When GaAl$_{2}$N$_{3}$ in #156 is calculated with PBE+D3, the CBM effective mass is 0.25 m₀.
We ran WC on ordered In$_{0.5}$Ga$_{0.5}$AlO$_{3}$ in #8 (+1% biaxial strain in the (001) plane) and found that its CBM effective mass is 0.29 m₀.
We ran GGA-PBEsol on HgBe3S2Se2 in Pmm2 (-2% biaxial strain in the (010) plane) and found that its CBM effective mass is 0.27 m₀.
We ran GGA-PBEsol on KBe$_{2}$BO$_{3}$F$_{2}$ in #155 and found that its CBM effective mass is 0.58 m₀.
When Pb$_{3}$F$_{5}$I in #36 (+3.6% shear strain between [010] and [100]) is calculated with GGA-PBEsol (remark: doubtful), the CBM effective mass is 0.82 m₀.
We ran GGA-PBEsol on ordered Hf$_{0.25}$Zr$_{0.75}$O$_{2}$ in #121 (+1.5% uniaxial strain along [001]) and found that its CBM effective mass is 0.84 m₀.
We ran GGA-PBE on TaNbS$_{5}$ in #31 (remark: doubtful) and found that its CBM effective mass is 0.94 m₀.
We ran GLLB-SC on ordered Mg$_{0.5}$Zn$_{0.5}$Te in #156 and found that its CBM effective mass is 0.15 m₀.
When LaTaN$_{2}$O in #69 is calculated with GGA-PBEsol, the CBM effective mass is 0.34 m₀.
When In$_{2}$AlPAs$_{2}$ in #8 (at 4 GPa) is calculated with GGA-PBE, the CBM effective mass is 0.06 m₀.
We ran GGA-PBE on K2Be2AsBi in P-6m2 and found that its CBM effective mass is 0.45 m₀.
We ran PBE+SOC on ordered Ga$_{0.5}$Al$_{0.5}$P in #26 (+3.38% shear strain between [010] and [001]) and found that its CBM effective mass is 0.32 m₀.
We ran GGA-PBEsol on GeO$_{2}$ in #20 and found that its CBM effective mass is 0.48 m₀.
We ran GGA-PBE on BaSnZr$_{2}$O$_{6}$ in #63 and found that its CBM effective mass is 0.64 m₀.
We ran GGA-PBEsol on LaBi$_{2}$O$_{4}$Cl in #123 (+1.5% shear strain between [110] and [001]) and found that its CBM effective mass is 0.27 m₀.
We ran GLLB-SC on Li$_{4}$NCl in #166 (-3% biaxial strain in the (0001) plane, other dimensions held) and found that its CBM effective mass is 0.47 m₀.
When BaTiO$_{3}$ in #38 (+1.5% biaxial strain in the (010) plane, other dimensions held) is calculated with GGA-PBEsol, the CBM effective mass is 0.76 m₀. When unstrained BaTiO3 (phase not stated) is measured, the electron mass is 10 m_e (smallest effective mass, slightly oxygen-deficient).
We ran LDA on NaScTe2 in I4/mcm and found that its CBM effective mass is 0.61 m₀.
When MgTaNbO6 in P-421m (+1.5% biaxial strain in the (100) plane) is calculated with r²SCAN (remark: doubtful: the k-points may have missed a band edge, or a crossing of bands), the CBM effective mass is 1.83 m₀.
When ordered Sn$_{0.5}$Ge$_{0.5}$O$_{2}$ in #12 is calculated with GGA-PBEsol, the CBM effective mass is 0.42 m₀.
We ran GLLB-SC on ZrP$_{2}$S$_{6}$ in #43 (+2.4% biaxial strain in the (100) plane) and found that its CBM effective mass is 1.82 m₀.
When Sr$_{2}$TiSnO$_{6}$ in #38 is calculated with GGA-PBE, the CBM effective mass is 0.47 m₀.
We ran AM05 on ordered Hf$_{0.75}$Ti$_{0.25}$S$_{2}$ in #115 and found that its CBM effective mass is 0.17 m₀.
When CaZn$_{3}$O$_{4}$ in #160 is calculated with r²SCAN, the CBM effective mass is 0.25 m₀.